Simulation summary

optB88-vdW//r²SCAN+rVV10 gives the reaction RuO4 → RuO3* + O* at a full inhibitor layer of methanethiol (bound by MeSH → CH3S* + ½ H2; 6.3 per nm²), less one molecule per cell, on bare Ru(0001) surface (1.57 nm² supercell) (remark: not checked against measurements; from a constrained structure, not a true saddle; the inhibitors move aside, over an unknown barrier) a saddle-point energy relative to the isolated reactants of -3.26 eV and a transition-state energy difference between the inhibited and uninhibited surfaces (inhibited − uninhibited, each at its best site) of 1.30 eV.
ωB97M-V//r²SCAN+rVV10 predicts that the reaction [C2H5O]* + Ru(tmm)(CO)3 → [C2H5O]Ru(tmm)(CO)2* + CO (Ru(tmm)(CO)3 = tricarbonyl(trimethylenemethane)ruthenium) at a full inhibitor layer of ethanol (bound by EtOH + OH* → C2H5O* + H2O; 5.9 per nm²), less one molecule per cell, on amorphous HfO2 with 6.7 OH/nm² (1.19 nm² supercell) (remark: not checked against measurements; a higher saddle may lie on the way; from a constrained structure, not a true saddle; one patch of a glass that a learned potential made; the constraint may raise the top) has a saddle-point energy relative to the isolated reactants of 2.43 eV and an activation energy from the adsorbed state of 3.19 eV.
ωB97M-V//r²SCAN+rVV10 predicts that the reaction O-H* + Mo(C6H6)2 → O-Mo(C6H6)(C6H6·H)* at a full inhibitor layer of (dimethylamino)trimethylsilane (bound by SiMe3(NMe2) + H* → SiC3H9* + C2H7N; 2.8 per nm²) on amorphous SiO2 with 4.1 OH/nm² (1.45 nm² supercell) (remark: not checked against measurements; a spectator ligand has slipped on or left its metal; a structure isn't fully relaxed; one patch of a glass that a learned potential made; the slab has a lower form) has a saddle-point energy relative to the isolated reactants of 2.93 eV, a transition-state energy difference between the inhibited and uninhibited surfaces (inhibited − uninhibited, each at its best site) of 2.86 eV and an energy change of reaction from isolated reactants to adsorbed products of 1.73 eV.
HSE06-D3(BJ)//r²SCAN+rVV10 predicts that the reaction [C5H9O2]* + Ru(tmm)(CO)3 → [C5H9O2]Ru(tmm)(CO)2* + CO (Ru(tmm)(CO)3 = tricarbonyl(trimethylenemethane)ruthenium) at a full inhibitor layer of pivalic acid (bound by tBuCOOH + NH2* → C5H9O2* + NH3; 3.4 per nm²), less one molecule per cell, on amorphous Si3N4 with 4.3 NH2 and 4.3 NH per 100 Å² of surface (1.16 nm² supercell) (remark: not checked against measurements; its edge-sharing tetrahedra may be unusually reactive; one patch of a glass that a learned potential made; the slab has a lower form) has a saddle-point energy relative to the isolated reactants of 1.18 eV, an activation energy from the adsorbed state of 1.90 eV, an energy change of reaction from isolated reactants to adsorbed products of 0.91 eV and a reaction energy from the separated reactants to the separated products of 0.93 eV.
optB88-vdW//r²SCAN+rVV10 gives the reaction [C4H10O3P]H* + Hf(OtBu)4 → [C4H10O3P]Hf(OtBu)3* + tBuOH (Hf(OtBu)4 = tetrakis(tert-butoxo)hafnium) at a full inhibitor layer of butylphosphonic acid (bound by BuPO3H2 → PC4H10O3* + ½ H2; 5.4 per nm²), less one molecule per cell, on bare W(110) surface (1.48 nm² supercell) (remark: not checked against measurements; a higher saddle may lie on the way; an inhibitor lifts off the surface, over an unknown barrier; an unconfirmed saddle; the reference layer relaxed to a lower form) a saddle-point energy relative to the isolated reactants of -0.02 eV and an activation energy from the adsorbed state of 1.12 eV.
HSE06-D3(BJ)//r²SCAN+rVV10 gives the reaction [C8H17S]* + MoCl5 → Cl* + [C8H17S]MoCl4 at a full inhibitor layer of 1-octanethiol (bound by OctSH + OH* → C8H17S* + H2O; 4.5 per nm²), less one molecule per cell, on amorphous Al2O3 with 7.2 OH/nm² (1.11 nm² supercell) (remark: not checked against measurements; from a constrained structure, not a true saddle; one patch of a glass that a learned potential made; the slab has a lower form; the true top may be higher) a saddle-point energy relative to the isolated reactants of -1.00 eV and an activation energy from the adsorbed state of 0.63 eV.